When Ru8Ni (#139) is calculated with r²SCAN, the DOS within ~0.4 eV of EF is 1.017 states/eV per atom.

When ScSbSe2Te (#8) is calculated with PET-OMat-S+D3(BJ) (machine-learned potential), the formation enthalpy is -0.87 eV/atom.

When CoHfSi3 (#65) is calculated with GGA-PBEsol (remark: without LO-TO splitting), the maximum zone-center phonon frequency (no LO-TO splitting) is 531 cm-1.

We ran HSE06 on the (100) surface of BeAg2SnTe4 (I-42m) (6.1 Å film) and found that its calculated band-gap energy is 1.08 eV.

When a magnesium atom occupying a bismuth lattice site in bismuth orthosilicate (#220) (1 out of 8) is calculated with LDA (remark: doubtful: the moment doesn't fit the electron count, so bands are partly filled on this k-mesh), the net μ_spin per cell is 0.802 μ_B and the highest spin magnetic moment among all atomic sites is 0.038 μ_B.

We ran GGA-PBEsol on Cd4ZnSeS4 (#1) and found that its conduction-band effective mass is 0.11 m₀.

We ran PBEsol+DMFT on Ni2InTe (Pbcm) and found that its maximum long-time d-shell magnetic moment in the paramagnetic phase is 0.098 μ_B, its highest instantaneous on-site magnetic moment of the d electrons is 0.967 μ_B and its m*/m_band is 1.325.

We ran r²SCAN on a (110)-oriented ZnPd3Mg2 surface (#123) (8.4 Å thick film) and found that its mean distance to the closest neighbouring atom is 2.643 Å, its slab thickness d between the centres of the outermost atoms is 6.678 Å and its smallest interatomic separation is 2.562 Å.

We ran MACE-MPA-0 (machine-learned potential) on TiZr4N5 (#87) and found that its lowest zone-center optical phonon frequency (negative if imaginary) is 129.3 cm-1.

When Cl substituting for B in TaB (Cmcm) (7.14% Cl) is calculated with r²SCAN, the a-axis lattice constant is 3.294 Å, the unit-cell edge length b is 8.900 Å, the c-axis length is 3.183 Å, the average bond length at the dopant site (2 nearest neighbors) is 2.290 Å and the atomic volume change ΔΩ/Ω0 is 3.643 %.

When a (001)-oriented NiIrMo2Ge2 surface (#115) (18.9 Å thick film) is calculated with r²SCAN+rVV10, the WF is 4.21 eV.

When the (111) surface plane of cesium hexachlorocerate(IV) (#225) (6.1 Å thick film) is calculated with optB88-vdW, the specific surface energy is 0.18 J/m^2.

When neutral antisite hafnium on the magnesium sublattice in Ni4HfMg (#216) (24-atom cell, μi = μi(pure element)) is calculated with HSE06 (remark: doubtful: it includes the strain energy of another functional's geometry), the formation energy E_f is -0.19 eV.

When a (11-20)-oriented IGZO surface (#160) (6.6 Å thick film) is calculated with HSE06+D3(BJ), the E_vac − E_CBM is 4.21 eV.

When Cd4MgTe5 (#160) is calculated with HSE06, the calculated widest band gap in the vicinity of the Fermi level is 1.729 eV and the calculated gap between the highest occupied and lowest unoccupied levels is 1.729 eV.

We ran LDA on an aluminum atom occupying an iron lattice site in FePdCl4 (#82) (1 out of 4) and found that its net μ_spin per cell is 11 μ_B and its highest spin magnetic moment among all atomic sites is 3.437 μ_B.

We ran HSE06 on Ni2Zn10Ag15Au6 (#8) (dopants on nearby sites) (remark: doubtful: it includes the strain energy of another functional's geometry) and found that its E_int of the pair (< 0 for attraction) is 0.365 eV.

When AlGaSb2 (#160) is calculated with GGA-PBEsol, the calculated widest band gap in the vicinity of the Fermi level is 0.435 eV and the calculated gap between the highest occupied and lowest unoccupied levels is 0.435 eV.

When a bromine atom occupying an iron lattice site (site 1 of 2) in iron disilicide (#64) (6.25% Br substitution) is calculated with r²SCAN, the a-axis lattice constant is 10.09 Å, the unit-cell edge length b is 7.754 Å, the c-axis length is 7.823 Å, the average bond length at the dopant site (8 nearest neighbors) is 2.594 Å and the atomic volume change ΔΩ/Ω0 is 4.333 %.

When an iron atom occupying a tungsten lattice site in WBa2O5 (#62) (1 out of 4) is calculated with r²SCAN, the net μ_spin per cell is 4 μ_B and the highest spin magnetic moment among all atomic sites is 2.305 μ_B.

We ran GGA-PBEsol on a (110)-oriented PdMoTiHf surface (#99) (6.8 Å thick film) and found that its WF is 4.34 eV.

We ran r²SCAN on Mn substituting for Zr in rock-salt ZrC (Fm-3m) (1 in 16) and found that its a-axis lattice constant is 4.687 Å, its average bond length at the dopant site (6 nearest neighbors) is 2.298 Å and its atomic volume change ΔΩ/Ω0 is -1.562 %.

We ran GGA-PBEsol on a (101)-oriented AlTi5Sb2 surface (#140) (9.2 Å thick film) and found that its DOS within ~0.2 eV of EF is 1.241 states/eV per atom.

When a cesium atom occupying a barium lattice site (14-fold site) in Ag2Ba3 (#148) (1 out of 18) is calculated with r²SCAN, the a-axis lattice constant is 10.51 Å, the c-axis length is 19.52 Å, the average bond length at the dopant site (14 nearest neighbors) is 3.946 Å and the atomic volume change ΔΩ/Ω0 is 0.274 %.

We ran rMS-RPBEl on MoCrP4 (Cm) (remark: doubtful: it includes the strain energy of another functional's geometry) and found that its formation enthalpy is -0.39 eV/atom.

We ran mBEEF on the (110) surface of Ta2CN (Cmc21) (8.2 Å film) and found that its DOS within ~0.2 eV of EF is 0.374 states/eV per atom.

We ran r²SCAN+rVV10 on Ni3CuO (Pm-3m) and found that its DOS within ~0.4 eV of EF is 0.994 states/eV per atom.

When AlRu2Mo (#123) is calculated with HSE06, the DOS within ~0.2 eV of EF is 0.451 states/eV per atom and the Fermi-surface average of vF is 6.129 10⁵ m/s.

We ran HSE06 on a (100)-oriented Al2PdPtLa surface (#129) (4.4 Å thick film) and found that its calculated band-gap energy is 0.00 eV.

When a (110)-oriented NiPt2Mg8 surface (#12) (4.3 Å thick film) is calculated with r²SCAN, the WF is 2.98 eV.

We ran optB86b-vdW on an arsenic atom occupying an oxygen lattice site (site 7 of 8) in Nb3AgO8 (#8) (1 out of 24) (remark: doubtful: it includes the strain energy of another functional's geometry) and found that its substitutional energy is 6.86 eV.

We ran r²SCAN on a (10-10)-oriented PdGdSb surface (#186) (7.9 Å thick film) (remark: doubtful: so small a gap may close between the k-points) and found that its calculated band-gap energy is 0.03 eV.